HSEsol run on SnS₂, 2D slab finished: ionization energy = 6.83 eV
DFT-HSE06 run on Cu₂WS₄, 2D slab, ΔL/L_0 = +4% along the in-plane direction orthogonal to a shortest lattice vector, other dimensions clamped finished: ionization energy = 6.50 eV